DFT results

ordered Sn0.5Ge0.5 (space group F-43m, No. 216) by revPBE (remark: doubtful) => mean density of states in a window of roughly ±0.2 eV centred on EF 0.047 states/eV per atom
B2 TiAl (space group Pm-3m) by WC => mean density of states in a window of roughly ±0.2 eV centred on EF 1.207 states/eV per atom, average vF 2.573 10⁵ m/s
Os (space group P63/mmc), at 5 GPa by DFT-r2SCAN => mean density of states in a window of roughly ±0.2 eV centred on EF 0.560 states/eV per atom, average vF 8.332 10⁵ m/s, temperature of fusion (T_fus) 3383 K [observed: Os (hcp, P63/mmc) at ambient pressure: melting point = 3306 K]
Ir1 Mn6 Pd1 (space group P-6m2, No. 187) by DFT (LDA) => mean density of states in a window of roughly ±0.2 eV centred on EF 0.755 states/eV per atom